Ga3AlP4 [P-43m, cubic], Au_Al defect, ordered alloy by DFT-HSE06 -> zero-phonon energy for hole capture at a centre of charge -2 1.15 eV, reorganisation energy λ for hole capture by a centre of charge -2 0.20 eV, average vibrational quantum for hole capture by a center of charge -2 28 meV, Huang–Rhys factor (lower bound) for hole capture in the -2 charge state 7.0, classical hole capture barrier from the configuration coordinate diagram (initial charge -2) 1.16 eV, photoluminescence peak energy for radiative recombination of a valence-band hole with the defect in charge state -2 0.96 eV
amorphous Ga-Zn-O with Ga:Zn = 2:1, Ga atom (with a share of the trapped electrons; neighbours O at 1.86, 1.88 and 1.96 Å; nearest metal Ga at 2.46 Å; 1.48 Å from the defect) at an O vacancy (charge 0; the missing O was bonded to 3 Ga; nearest metals Ga at 1.5 Å, Ga at 1.9 Å, Ga at 2.2 Å, Ga at 3.1 Å and Zn at 3.4 Å) by DFT-r2SCAN (remark: such values missed their lab check; a learned potential made the glass; includes a lasting rearrangement of the glass) -> ⁷¹Ga quadrupolar coupling constant C_Q -31.0 MHz, electric-field-gradient (EFG) asymmetry η 0.23
o-hafnium oxide [Pca2_1, orthorhombic], C_O–La_Hf pair, charge 0, spin 1/2, on the O site with 4 Hf at a mean 2.18 Å, about C1 symmetry, nucleus: Hf with 7 O at 1.99 to 2.61 Å and 1 C at 2.14 Å, 2.14 Å from the atom with the most spin by DFT-HSE06 (remark: the electron may be partly the host's own) -> net spin within the atom's Voronoi cell 0.001 electrons, integrated d spin density inside the atomic PAW sphere -0.001 electrons
solid W(iPr-amd)(C5Me5)(C3H9NSi) (C3H9NSi has SMILES C[Si](C)(C)[N-2]), P21/c phase, molecular solid, 8 formula units in each primitive cell by rev-vdW-DF2 -> dens. 1.528 g/cm3, lattice constant along the unique axis 17.109 Å
step Ru(acac)2(CO)2* → Ru(acac)2(CO)* + CO* on the (0001) face of ruthenium precovered by 13.2 Al atoms per nm², 1.59 nm² cell, acac: acetylacetonate by harmonic transition-state theory on rev-vdW-DF2 (remark: this method missed its lab check on clean surfaces' barriers; the barrier may be far too high, as the path may not begin at the reactant's lowest pose; the surface itself rearranges; the search may have missed a lower arrangement of the layer; may be too fast, as any rise to the separated fragments isn't counted) -> log10 of the reactive sticking coefficient at 300 °C 0.0
SiGe (F-43m) with Mg replacing 3.12% of the Ge atoms (7.3×10²⁰ cm⁻³), ordered alloy, periodic dopants in charge state q = 0, undoped lattice parameters from r2SCAN, w/o SOC by HSE06 on r2SCAN geometries (remark: not checked against measurements; its carriers are neither clearly free nor bound) -> energy of the L valley above the CBM (undoped) 0.427 eV, doping-induced shift of the L valley relative to the conduction band edge 0.021 eV
W-site B in amorphous Ta40W35Si25, unweighted average over sites by PBEsol on r2SCAN geometries (remark: not checked against measurements; a learned potential made the glass; only 1 site gave a value; sites were chosen for an easy hop of the host's atom) -> binding energy of the solute–V_W pair at neighbouring sites (positive = bound) 0.66 eV, activation energy of the vacancy hop relative to that of W itself (difference in barriers minus vacancy binding) -1.82 eV
AbbA BccB → AbbA CaaC sliding of GaSe-type Ga2SSe (Se-Ga-Ga-S from the bottom) on GaSe-type Ga2SSe (S-Ga-Ga-Se from the bottom), site order: bottom to top, uppercase = anion by rev-vdW-DF2 (remark: not checked against measurements) -> unit-cell parameter frozen at the single-layer value 3.693 Å, change in the potential step ΔV = V(vacuum above) − V(vacuum below) 49.1 mV, switchable 2D polarization (half the absolute change in out-of-plane dipole moment per unit area) 0.217 pC/m, monolayer C11^2D 78.3 N/m, monolayer C12^2D 17.7 N/m